crystal  space group  case  method  volume [Å³ per atom]
triclinic C8H12S4  P-1, No. 2  external pressure of 3 GPa  r2SCAN+D3(BJ)  9.3
tetragonal LaYO2Te  I4mm, No. 107  -  SevenNet-0 (machine-learned potential)  21.1